Simulation summary

GaSb (gallium antimonide), (10-10) film, thickness: approx. 8 Å / PBE0@PBE / ionization potential (IP) 5.16 eV
Pt₄SeS₇, neutral Se-on-S antisite defect (SeS) (site 3 of 3) in a sheet, 36-atom supercell / HSE06 hybrid DFT (remark: doubtful) / ionization potential (IP) 6.92 eV